{"compound": "the aqueous cleavage of the Si-O bond of Si(OH)2F-OSi(OH)3 (a cluster model of SiO2) by HF2⁻", "system": "3 further explicit waters, etchant at 1 mol/L, associative path", "method": "ωB97M-V/SMD//B3LYP-D4", "remark": "this method missed its lab check", "relative Gibbs energy of the pre-reactive complex (25 °C, separated reactants as zero) [kJ mol⁻¹]": -8.6}
{"compound": "aqueous cleavage of the Si-Cl bond of Si(OSiH3)(OH)2-Cl (a cluster model of SiO2 with leftover Cl) by HF", "system": "3 further explicit waters, etchant at 1 mol/L, associative path", "method": "DLPNO-CCSD(T)/CBS//B3LYP-D4 plus ωB97M-V/SMD solvation", "remark": "this method missed its lab check", "relative Gibbs energy of the pre-reactive complex (25 °C, separated reactants as zero) [kJ mol⁻¹]": 20.3}
{"compound": "aqueous OH⁻ cleaving the Si-Si bond of Si(OH)3-SiH2PH2 (phosphorus-doped Si, cluster model)", "system": "3 further explicit waters, etchant at 1 mol/L, associative path", "method": "DLPNO-CCSD(T)/CBS//B3LYP-D4 plus ωB97M-V/SMD solvation", "remark": "this method missed its lab check", "relative Gibbs energy of the pre-reactive complex (25 °C, separated reactants as zero) [kJ mol⁻¹]": -17.6, "G(TS1) − G(separated reactants) for Si–O bond formation with H transfer at 25 °C [kJ mol⁻¹]": 40.7, "relative free energy ΔG of the adduct IM1 at 25 °C (separated reactants taken as zero) [kJ mol⁻¹]": 12.4, "ΔG of the second intermediate vs. separated reactants (bond broken, new group bound to the center, 25 °C) [kJ mol⁻¹]": -23.3, "relative Gibbs energy of the third transition state (hydrogen transfer, 25 °C, separated reactants = 0) [kJ mol⁻¹]": -11.0, "ΔG of the product complex vs. separated reactants (25 °C) [kJ mol⁻¹]": -115.4}
{"compound": "the aqueous cleavage of the Si-O bond of Si(CH2CH2CF3)(OH)2-OSiH3 (a cluster model of a low-k film or a silane's monolayer) by water", "system": "3 further explicit waters, in pure water, associative path", "method": "r2SCAN-D4/SMD//B3LYP-D4", "remark": "this method missed its lab check", "relative Gibbs energy of the pre-reactive complex (25 °C, separated reactants as zero) [kJ mol⁻¹]": 5.7, "ΔGIM relative to the sum of the isolated reactants (adduct intermediate, T = 25 °C) [kJ mol⁻¹]": 89.8, "ΔG of the product complex vs. separated reactants (25 °C) [kJ mol⁻¹]": 21.1}
{"compound": "F⁻-induced Zr–O bond scission in the ZrO2 model cluster Zr(OH)3-OZr(OH)3 in water", "system": "3 further explicit waters, etchant at 1 mol/L, a path on which the metal first binds the new group", "method": "ωB97M-V/SMD//B3LYP-D4", "remark": "this method missed its lab check; includes the metal's uptake of water; the metal may hold too few waters; forms with a further bridge, which can be much lower, were left out", "relative Gibbs energy of the pre-reactive complex (25 °C, separated reactants as zero) [kJ mol⁻¹]": -40.9, "ΔG‡(TS1) vs. separated reactants (Zr–F formation, 25 °C) [kJ mol⁻¹]": -28.3, "relative free energy of the pre-cleavage intermediate carrying a new non-aqua ligand on the metal (25 °C, sum of isolated reactants set to zero) [kJ mol⁻¹]": -105.2, "relative free energy of TS2 at 25 °C (Zr-O cleavage, separated reactants taken as zero) [kJ mol⁻¹]": -51.7}
{"compound": "the aqueous cleavage of the Si-Si bond of SiH(SiH3)2-SiH3 (a cluster model of silicon) by F⁻", "system": "2 further explicit waters, etchant at 1 mol/L, associative path", "method": "PBE0-D3(BJ)/SMD//B3LYP-D4", "remark": "this method missed its lab check", "relative Gibbs energy of the pre-reactive complex (25 °C, separated reactants as zero) [kJ mol⁻¹]": 33.4, "ΔG‡(TS1) vs. separated reactants (Si–F formation, 25 °C) [kJ mol⁻¹]": 54.1, "relative free energy ΔG of the adduct IM1 at 25 °C (separated reactants taken as zero) [kJ mol⁻¹]": 47.4, "ΔG(TS2, Si–Si cleavage) vs. separated reactants at 25 °C [kJ mol⁻¹]": 108.6, "ΔG of the second intermediate vs. separated reactants (bond broken, new group bound to the center, 25 °C) [kJ mol⁻¹]": 89.7, "free energy of the third transition state (Si–O bond forming, hydrogen transfer) with respect to the isolated reactants at 25 °C [kJ mol⁻¹]": 105.0}
{"compound": "the aqueous cleavage of the Si-N bond of Si(OH)3-NHSiH3 (a cluster model of silicon nitride) by H3PO4", "system": "6 further explicit waters, etchant at 1 mol/L, associative path", "method": "ωB97M-V/SMD//B3LYP-D4", "remark": "this method missed its lab check", "relative Gibbs energy of the pre-reactive complex (25 °C, separated reactants as zero) [kJ mol⁻¹]": 21.2, "ΔG‡(TS1) vs. separated reactants (Si–O formation, 25 °C) [kJ mol⁻¹]": 36.5, "ΔGIM relative to the sum of the isolated reactants (adduct intermediate, T = 25 °C) [kJ mol⁻¹]": 2.3, "relative free energy of TS2 at 25 °C (Si-N cleavage, separated reactants taken as zero) [kJ mol⁻¹]": 28.9, "ΔG of the product complex vs. separated reactants (25 °C) [kJ mol⁻¹]": -26.7}
{"compound": "aqueous cleavage of the Si-C bond of SiF3-CH2SiH3 (a cluster model of SiC or SiCO) by OH⁻ with N(CH3)4⁺", "system": "3 further explicit waters, etchant at 1 mol/L, its parts already together, associative path", "method": "LC-ωPBE-D3(BJ)/SMD//B3LYP-D4", "remark": "this method missed its lab check", "relative Gibbs energy of the pre-reactive complex (25 °C, separated reactants as zero) [kJ mol⁻¹]": 24.0, "ΔGIM relative to the sum of the isolated reactants (adduct intermediate, T = 25 °C) [kJ mol⁻¹]": -59.0, "ΔG of TS2 relative to the separated reactants (Si–O formation, Si–C cleavage and H transfer, 25 °C) [kJ mol⁻¹]": 82.9, "ΔG of the product complex vs. separated reactants (25 °C) [kJ mol⁻¹]": -144.1}
{"compound": "aqueous oxidation of the Si-Si bond of SiH2-SiH2 in the ring SiH2(SiH2)4 (a cluster model of amorphous silicon) by H2O2", "system": "3 further explicit waters, etchant at 1 mol/L, multistep oxidation", "method": "ωB97M-V/SMD//B3LYP-D4", "remark": "this method missed its lab check", "relative Gibbs energy of the pre-reactive complex (25 °C, separated reactants as zero) [kJ mol⁻¹]": 26.7, "ΔGIM relative to the sum of the isolated reactants (adduct intermediate, T = 25 °C) [kJ mol⁻¹]": 100.5, "free energy of the second transition state (Si–O bond forming, Si–Si and O–O bonds breaking, hydrogen transfer) with respect to the isolated reactants at 25 °C [kJ mol⁻¹]": 131.7, "ΔG of the product complex vs. separated reactants (25 °C) [kJ mol⁻¹]": -464.7}
{"compound": "aqueous-phase Zr–O bond breaking by the OH⁻ anion in zirconium silicate modeled by the Zr(OSiH3)2(OH)-OSiH3 cluster", "system": "3 further explicit waters, etchant at 1 mol/L, hydrolysis", "method": "ωB97M-V/C-PCM//B3LYP-D4", "remark": "this method missed its lab check; includes the metal's uptake of water; the metal may hold too few waters; forms with a further bridge, which can be much lower, were left out", "relative Gibbs energy of the pre-reactive complex (25 °C, separated reactants as zero) [kJ mol⁻¹]": -97.6, "ΔG of the product complex vs. separated reactants (25 °C) [kJ mol⁻¹]": -69.1}
{"compound": "the aqueous cleavage of the Si-N bond of SiF3-NHSi(NH2)3 (a cluster model of silicon nitride) by F⁻", "system": "3 further explicit waters, etchant at 1 mol/L, associative path", "method": "LC-ωPBE-D3(BJ)/SMD//B3LYP-D4", "remark": "this method missed its lab check", "relative Gibbs energy of the pre-reactive complex (25 °C, separated reactants as zero) [kJ mol⁻¹]": 26.4, "ΔG‡(TS1) vs. separated reactants (Si–F formation, 25 °C) [kJ mol⁻¹]": 46.6, "relative free energy ΔG of the adduct IM1 at 25 °C (separated reactants taken as zero) [kJ mol⁻¹]": -16.4, "ΔG of TS2 vs. separated reactants (Si–O formation, 25 °C) [kJ mol⁻¹]": 22.7, "relative free energy at 25 °C of the adduct formed as the second intermediate, with the sum of the isolated reactants set to zero [kJ mol⁻¹]": 15.2, "relative Gibbs energy of the third transition state (hydrogen transfer, 25 °C, separated reactants = 0) [kJ mol⁻¹]": 15.3}
{"compound": "peroxyacetic acid/HF oxidation of the Si-Si bond in the silicon cluster model SiH(SiH3)F-SiH3, in water", "system": "3 further explicit waters, etchant at 1 mol/L, its parts already together, multistep oxidation", "method": "ωB97M-V/SMD//B3LYP-D4", "remark": "this method missed its lab check", "relative Gibbs energy of the pre-reactive complex (25 °C, separated reactants as zero) [kJ mol⁻¹]": 26.1, "ΔGIM relative to the sum of the isolated reactants (adduct intermediate, T = 25 °C) [kJ mol⁻¹]": 38.5, "ΔG(isolated reactants → TS2) at 25 °C (Si-O formation, Si-Si and O-O cleavage and 3 H transfers in TS2) [kJ mol⁻¹]": 81.6, "ΔG of the product complex vs. separated reactants (25 °C) [kJ mol⁻¹]": -513.1}
{"compound": "the aqueous cleavage of the Ge-Si bond of GeH2(SiH3)-SiH3 (a cluster model of SiGe) by water", "system": "6 further explicit waters, in pure water, direct path with no adduct", "method": "LC-ωPBE-D3(BJ)/SMD//B3LYP-D4", "remark": "this method missed its lab check", "relative Gibbs energy of the pre-reactive complex (25 °C, separated reactants as zero) [kJ mol⁻¹]": 15.1, "Gibbs energy with respect to the infinitely separated reactants of the intermediate with the bond cleaved and a new group attached to the centre at 25 °C [kJ mol⁻¹]": 199.1, "ΔG of the product complex vs. separated reactants (25 °C) [kJ mol⁻¹]": 33.5}
{"compound": "Si-C bond cleavage of the SiF3-C6H5 cluster by the HF2⁻ anion in aqueous solution (pristine or plasma-exposed low-k film model)", "system": "3 further explicit waters, etchant at 1 mol/L, associative path", "method": "LC-ωPBE-D3(BJ)/SMD//B3LYP-D4", "remark": "this method missed its lab check", "relative Gibbs energy of the pre-reactive complex (25 °C, separated reactants as zero) [kJ mol⁻¹]": 28.9, "relative free energy ΔG of the adduct IM1 at 25 °C (separated reactants taken as zero) [kJ mol⁻¹]": -8.2, "G(TS2) − G(separated reactants) for the Si–F bond-forming and H-transfer step at 25 °C [kJ mol⁻¹]": 20.8, "relative free energy at 25 °C of the adduct formed as the second intermediate, with the sum of the isolated reactants set to zero [kJ mol⁻¹]": 6.7, "free energy of transition state 3 relative to the isolated reactants, Si-C rupture and H transfer, 25 °C [kJ mol⁻¹]": 84.6, "ΔG of the product complex vs. separated reactants (25 °C) [kJ mol⁻¹]": -104.9}
{"compound": "aqueous H2O2/NH3 oxidation of the Si-H bond, with SiH2(SiH3)-H as a cluster model of silicon", "system": "3 further explicit waters, etchant at 1 mol/L, its parts already together, multistep oxidation", "method": "ωB97M-V/C-PCM//B3LYP-D4", "remark": "this method missed its lab check", "relative Gibbs energy of the pre-reactive complex (25 °C, separated reactants as zero) [kJ mol⁻¹]": 36.7, "ΔG‡(TS1) vs. separated reactants (Si–O formation, 25 °C) [kJ mol⁻¹]": 67.8, "ΔGIM relative to the sum of the isolated reactants (adduct intermediate, T = 25 °C) [kJ mol⁻¹]": 61.2, "G_rel of TS2 (H–O formation, Si–H and O–O scission, 25 °C, zero at isolated reactants) [kJ mol⁻¹]": 115.4, "ΔG of the product complex vs. separated reactants (25 °C) [kJ mol⁻¹]": -385.7}
{"compound": "SiH(CH3)2-OSiH3 cluster (model of a silylated oxide or low-k film) undergoing Si-O bond scission by water with H3PO4 assistance in aqueous solution", "system": "3 further explicit waters, etchant at 1 mol/L, associative path", "method": "PBE0-D3(BJ)/SMD//B3LYP-D4", "remark": "this method missed its lab check", "relative Gibbs energy of the pre-reactive complex (25 °C, separated reactants as zero) [kJ mol⁻¹]": 19.3, "Gibbs free energy of the first transition state (Si-O bond formation and 2 H transfers) relative to the separated reactants at 25 °C [kJ mol⁻¹]": 93.8, "ΔGIM relative to the sum of the isolated reactants (adduct intermediate, T = 25 °C) [kJ mol⁻¹]": 92.5, "ΔG of the product complex vs. separated reactants (25 °C) [kJ mol⁻¹]": 28.7}